The (11-20) surface of BAlNP (space group R3m) (4.7 Å film) was studied in GGA-PBEsol, where its ⟨d<sub>NN</sub>⟩ equals 1.687 Å, its film thickness measured between the outermost atomic centers equals 3.634 Å and its min. internuclear distance equals 1.416 Å.
an AuCuIn(001) slab (space group #63) (4.5 Å slab) was studied in GGA-PBE, where its ⟨d<sub>NN</sub>⟩ equals 2.725 Å, its film thickness measured between the outermost atomic centers equals 2.645 Å and its min. internuclear distance equals 2.622 Å.
Within GGA-PBE, a Hf<sub>3</sub>CN<sub>2</sub>(10-10) slab (space group #164) (11.2 Å slab) is found to have a ⟨d<sub>NN</sub>⟩ of 2.176 Å, a film thickness measured between the outermost atomic centers of 9.927 Å and a min. internuclear distance of 2.019 Å.
a HfTaC<sub>2</sub>(11-20) slab (space group #166) (9.6 Å slab) was studied in GGA-PBEsol, where its ⟨d<sub>NN</sub>⟩ equals 2.164 Å, its film thickness measured between the outermost atomic centers equals 7.909 Å and its min. internuclear distance equals 2.071 Å.
Within GGA-PBEsol, the (11-20) surface of TlAuP2 (space group R3m) (4.0 Å film) is found to have a ⟨d<sub>NN</sub>⟩ of 2.364 Å, a film thickness measured between the outermost atomic centers of 3.059 Å and a min. internuclear distance of 2.290 Å.
Within GGA-PBEsol, an ordered W<sub>0.5</sub>Mo<sub>0.5</sub>(010) slab (space group #67) (4.4 Å slab) is found to have a ⟨d<sub>NN</sub>⟩ of 2.563 Å, a film thickness measured between the outermost atomic centers of 2.077 Å and a min. internuclear distance of 2.522 Å.
Within GGA-PBEsol, a Ta<sub>2</sub>Ga<sub>3</sub>(100) slab (space group #83) (22.1 Å slab) is found to have a ⟨d<sub>NN</sub>⟩ of 2.644 Å, a film thickness measured between the outermost atomic centers of 20.66 Å and a min. internuclear distance of 2.590 Å.
Within GGA-PBEsol, the (110) surface of Mg2CdZnO4 (space group P4mm) (11.0 Å film) is found to have a ⟨d<sub>NN</sub>⟩ of 2.096 Å, a film thickness measured between the outermost atomic centers of 9.319 Å and a min. internuclear distance of 2.005 Å.